* Lu<sub>4</sub>S<sub>4</sub>TeSe [C2/m]: r2SCAN hole effective mass m<sub>h</sub>* harmonically averaged over directions 0.681 m0
* MgMn<sub>3</sub>STe<sub>3</sub> [Amm2]: r2SCAN (remark: not the ground state) hole effective mass m<sub>h</sub>* harmonically averaged over directions 0.310 m0, maximum atom-resolved spin moment 4.559 μ_B
* Li$_2$RbSbBr$_6$ [R$\bar{3}$, No. 148]: PBEsol (remark: doubtful) hole effective mass m<sub>h</sub>* harmonically averaged over directions 2.343 m0
* Cs<sub>2</sub>AlVTe<sub>4</sub> [C2]: optPBE-vdW (remark: doubtful) hole effective mass m<sub>h</sub>* harmonically averaged over directions 1.677 m0
* CuGaSTe [I2<sub>1</sub>2<sub>1</sub>2<sub>1</sub>]: LDA (remark: doubtful: the gap is so narrow that the bands may be inverted) hole effective mass m<sub>h</sub>* harmonically averaged over directions 0.129 m0
* NaSrP [F-43m]: TM (remark: doubtful) hole effective mass m<sub>h</sub>* harmonically averaged over directions 1.282 m0
* AlPOTeSe<sub>2</sub> [P1]: PBEsol hole effective mass m<sub>h</sub>* harmonically averaged over directions 0.822 m0, Voigt–Reuss–Hill shear modulus 14.59 GPa, E<sub>VRH</sub> 35.72 GPa, maximum zone-centre vibrational frequency of the computational cell 922.8 cm-1, mixing energy relative to AlPOSe<sub>3</sub> and AlPOTe<sub>3</sub> in the P1 structure 9.324 meV atom⁻¹, polycrystalline Poisson's ratio ν (Hill average) 0.224
* CdSnGeO<sub>2</sub>Br<sub>2</sub> [Cm]: r2SCAN+rVV10 hole effective mass m<sub>h</sub>* harmonically averaged over directions 1.176 m0, maximum zone-centre vibrational frequency of the computational cell 521.0 cm-1
* CaSb2S4 [R-3m]: BEEF-vdW hole effective mass m<sub>h</sub>* harmonically averaged over directions 1.010 m0
* SbVO<sub>4</sub> [I4<sub>1</sub>/amd]: PBEsol hole effective mass m<sub>h</sub>* harmonically averaged over directions 0.472 m0
* GaAl<sub>3</sub>AsP<sub>2</sub>Sb [Amm2]: LAK (remark: doubtful: the cell isn't fully relaxed) hole effective mass m<sub>h</sub>* harmonically averaged over directions 0.280 m0, mixing energy relative to GaAl<sub>3</sub>As<sub>3</sub>Sb and GaAl<sub>3</sub>P<sub>3</sub>Sb in the Amm2 structure -2.112 meV atom⁻¹
* K<sub>2</sub>Li<sub>4</sub>BiAs [Pmm2]: r2SCAN hole effective mass m<sub>h</sub>* harmonically averaged over directions 0.309 m0, maximum zone-centre vibrational frequency of the computational cell 428.8 cm-1, mixing energy relative to KLi<sub>2</sub>Bi and KLi<sub>2</sub>As in the Pmmn structure 12.51 meV atom⁻¹
* KRbMg<sub>3</sub>GeP<sub>4</sub> [P2]: r2SCAN (remark: doubtful) hole effective mass m<sub>h</sub>* harmonically averaged over directions 0.893 m0
* NaSr<sub>2</sub>AcTe<sub>4</sub> [P2/m]: MS-B86bl hole effective mass m<sub>h</sub>* harmonically averaged over directions 0.602 m0
* Mg<sub>4</sub>CdZnO<sub>6</sub> [P2/m]: PBEsol hole effective mass m<sub>h</sub>* harmonically averaged over directions 1.082 m0, Voigt–Reuss–Hill shear modulus 85.08 GPa, E<sub>VRH</sub> 216.2 GPa, polycrystalline Poisson's ratio ν (Hill average) 0.271, longitudinal wave velocity of the polycrystalline aggregate 7.280 km s⁻¹
* Cd<sub>3</sub>ZnSe<sub>3</sub>Te [Cm]: r2SCAN hole effective mass m<sub>h</sub>* harmonically averaged over directions 0.276 m0
* ZnInGaSeS<sub>2</sub>Te [P1]: WC hole effective mass m<sub>h</sub>* harmonically averaged over directions 0.269 m0, mixing energy relative to ZnInGaSe<sub>3</sub>Te and ZnInGaS<sub>3</sub>Te in the P1 structure 1.138 meV atom⁻¹
* YTaN<sub>2</sub>O [Fmm2]: TASK hole effective mass m<sub>h</sub>* harmonically averaged over directions 0.452 m0
* CaMgAsH [P4/nmm]: mBJ hole effective mass m<sub>h</sub>* harmonically averaged over directions 0.805 m0
* Li<sub>2</sub>HgSiSe<sub>4</sub> [I-42m]: HSE06 hole effective mass m<sub>h</sub>* harmonically averaged over directions 1.550 m0
* GaIn<sub>2</sub>B<sub>2</sub>N<sub>5</sub> [Cm]: r2SCAN+D3(BJ) (remark: doubtful) hole effective mass m<sub>h</sub>* harmonically averaged over directions 0.378 m0
* Cd2ThS4 [Cmmm]: MGGAC hole effective mass m<sub>h</sub>* harmonically averaged over directions 0.548 m0
* Li<sub>5</sub>VO<sub>5</sub> [C2/m]: PBEsol (remark: doubtful) hole effective mass m<sub>h</sub>* harmonically averaged over directions 1.466 m0
* MgSc<sub>2</sub>HfO<sub>6</sub> [R3]: vdW-DF2 (remark: doubtful) hole effective mass m<sub>h</sub>* harmonically averaged over directions 2.780 m0
* Na2TeF6 [P-31m]: PBEsol (remark: doubtful) hole effective mass m<sub>h</sub>* harmonically averaged over directions 2.631 m0
* stannite Ag<sub>2</sub>ZnSiS<sub>4</sub>: LDA hole effective mass m<sub>h</sub>* harmonically averaged over directions 1.003 m0
* SrYAgSe<sub>3</sub> [Cmcm]: r2SCAN hole effective mass m<sub>h</sub>* harmonically averaged over directions 0.478 m0
* Cd2MgZn3Te6 [P1]: PBEsol+D3 hole effective mass m<sub>h</sub>* harmonically averaged over directions 0.216 m0, mixing energy relative to CdZn<sub>2</sub>Te<sub>3</sub> and CdMg<sub>2</sub>Te<sub>3</sub> in the Cc structure 4.949 meV atom⁻¹
* AsPO<sub>4</sub> [Cmcm]: PBEsol (remark: doubtful) hole effective mass m<sub>h</sub>* harmonically averaged over directions 0.723 m0
* CaSnSeTe [Pmm2]: r2SCAN hole effective mass m<sub>h</sub>* harmonically averaged over directions 0.093 m0
* CaSc<sub>2</sub>O<sub>4</sub> (calcium scandate) [P2<sub>1</sub>/m]: PBEsol (remark: doubtful) hole effective mass m<sub>h</sub>* harmonically averaged over directions 1.257 m0
* MgAs<sub>2</sub> [I4<sub>1</sub>22]: PBEsol hole effective mass m<sub>h</sub>* harmonically averaged over directions 0.243 m0, Voigt–Reuss–Hill shear modulus 16.30 GPa, E<sub>VRH</sub> 43.20 GPa, single-crystal elastic constant C11 46.33 GPa, single-crystal elastic constant C12 37.25 GPa